{"formula": "RuSi", "sg": "Pm-3m", "case": "Ru diffusion via vacancies, self-diffusion, rich conditions limited only by precipitation of the pure elements or spontaneous vacancies, not by secondary compounds", "xc": "RPBE on r²SCAN geometries", "remark": "the same calculation in r2SCAN missed its lab check; sensitive to the numerical settings; diffusion in real samples may be far faster", "diffusion activation energy at the equilibrium vacancy concentration under Ru-rich conditions [eV]": 4.72, "diffusion activation energy at the equilibrium vacancy concentration under Si-rich conditions [eV]": 4.25}
{"formula": "PtAl2", "sg": "Fm-3m", "case": "Ge migration by the vacancy mechanism, on Al's site, paired with a vacancy of Al, rich limits set by the pure elements or spontaneous vacancies, ignoring other compounds", "xc": "RPBE on r²SCAN geometries", "remark": "the same calculation in r2SCAN missed its lab check; diffusion in real samples may be far faster", "diffusion activation energy at the equilibrium vacancy concentration under Pt-rich conditions [eV]": 1.73, "diffusion activation energy at the equilibrium vacancy concentration under Al-rich conditions [eV]": 3.05}
{"formula": "NbAl3", "sg": "I4/mmm", "case": "Ti diffusion via vacancies, substitutional on the Al site, paired with an Al vacancy, chemical potentials limited by the elemental phases or spontaneous vacancy formation, competing compounds neglected", "xc": "optB86b-vdW on r²SCAN geometries", "remark": "the same calculation in r2SCAN missed its lab check; an upper bound; diffusion in real samples may be far faster", "diffusion activation energy at the equilibrium vacancy concentration under Nb-rich conditions [eV]": 2.64, "diffusion activation energy at the equilibrium vacancy concentration under Al-rich conditions [eV]": 3.20}
{"formula": "NbC", "sg": "Fm-3m", "case": "Pd diffusion via vacancies, substitutional on the Nb site, paired with a Nb vacancy, chemical potentials limited by the elemental phases or spontaneous vacancy formation, competing compounds neglected", "xc": "r²SCAN", "remark": "this method missed its lab check; diffusion in real samples may be far faster", "diffusion activation energy at the equilibrium vacancy concentration under Nb-rich conditions [eV]": 7.02, "diffusion activation energy at the equilibrium vacancy concentration under C-rich conditions [eV]": 6.96}
{"formula": "Ru2Al3", "sg": "I4/mmm", "case": "Ga diffusion via vacancies, substitutional on the Al site, paired with an Al vacancy, chemical potentials limited by the elemental phases or spontaneous vacancy formation, competing compounds neglected", "xc": "RPBE on r²SCAN geometries", "remark": "the same calculation in r2SCAN missed its lab check; an upper bound; diffusion in real samples may be far faster", "diffusion activation energy at the equilibrium vacancy concentration under Ru-rich conditions [eV]": 2.53, "diffusion activation energy at the equilibrium vacancy concentration under Al-rich conditions [eV]": 3.65}
{"formula": "TiSi", "sg": "Pnma", "case": "Pt migration by the vacancy mechanism, on Si's site, paired with a vacancy of Si, axes b < c < a, rich limits set by the pure elements or spontaneous vacancies, ignoring other compounds", "xc": "r²SCAN", "remark": "this method missed its lab check; an upper bound; diffusion in real samples may be far faster", "diffusion activation energy at the equilibrium vacancy concentration under Ti-rich conditions [eV]": 4.12, "diffusion activation energy at the equilibrium vacancy concentration under Si-rich conditions [eV]": 5.73}
{"formula": "Ti3SiC2", "sg": "P63/mmc", "case": "K diffusion via vacancies, on the Si sublattice, in a pair with one Si vacancy", "xc": "PBEsol on r²SCAN geometries", "remark": "the same calculation in r2SCAN missed its lab check; diffusion in real samples may be far faster", "activation energy for diffusion including the vacancy formation energy relative to bulk silicon [eV]": 3.45}
{"formula": "Nb2N", "sg": "P-31m", "case": "Au diffusion via vacancies, substitutional on the Nb site, paired with a Nb vacancy, chemical potentials limited by the elemental phases or spontaneous vacancy formation, competing compounds neglected", "xc": "r²SCAN", "remark": "this method missed its lab check; diffusion in real samples may be far faster", "diffusion activation energy at the equilibrium vacancy concentration under Nb-rich conditions [eV]": 5.84, "diffusion activation energy at the equilibrium vacancy concentration under N-rich conditions [eV]": 4.26}
{"formula": "WC", "sg": "P-6m2", "case": "Cd diffusion via vacancies, substitutional on the C site, paired with a C vacancy, chemical potentials limited by the elemental phases or spontaneous vacancy formation, competing compounds neglected", "xc": "optB86b-vdW on r²SCAN geometries", "remark": "the same calculation in r2SCAN missed its lab check; an upper bound; diffusion in real samples may be far faster", "diffusion activation energy at the equilibrium vacancy concentration under W-rich conditions [eV]": 4.56, "diffusion activation energy at the equilibrium vacancy concentration under C-rich conditions [eV]": 5.06}
{"formula": "CuAl2", "sg": "I4/mcm", "case": "Os diffusion via vacancies, substitutional on the Al site, paired with an Al vacancy, chemical potentials limited by the elemental phases or spontaneous vacancy formation, competing compounds neglected", "xc": "optB86b-vdW on r²SCAN geometries", "remark": "the same calculation in r2SCAN missed its lab check; diffusion in real samples may be far faster", "diffusion activation energy at the equilibrium vacancy concentration under Cu-rich conditions [eV]": 1.93, "diffusion activation energy at the equilibrium vacancy concentration under Al-rich conditions [eV]": 2.18}
{"formula": "Au", "sg": "Fm-3m", "case": "Al migration by the vacancy mechanism, on Au's site, paired with a vacancy of Au", "xc": "PBEsol on r²SCAN geometries", "remark": "the same calculation in r2SCAN missed its lab check on differences between solutes", "diffusion activation energy at the equilibrium vacancy concentration [eV]": 1.10, "diffusion activation energy at constant vacancy concentration [eV]": 0.45}
{"formula": "RhSi", "sg": "Pnma", "case": "Sc diffusion via vacancies, substitutional on the Rh site, paired with a Rh vacancy, b < a < c setting, chemical potentials limited by the elemental phases or spontaneous vacancy formation, competing compounds neglected", "xc": "optB86b-vdW on r²SCAN geometries", "remark": "the same calculation in r2SCAN missed its lab check; an upper bound; diffusion in real samples may be far faster", "diffusion activation energy at the equilibrium vacancy concentration under Rh-rich conditions [eV]": 5.25, "diffusion activation energy at the equilibrium vacancy concentration under Si-rich conditions [eV]": 3.68}